triclinic Mg10Ga2O13 (space group P-1), nonmagnetic calculation / r²SCAN / formation energy: -2.77 eV/atom
rhombohedral ScHfC2 (space group R-3m) / r²SCAN / formation energy: -0.72 eV/atom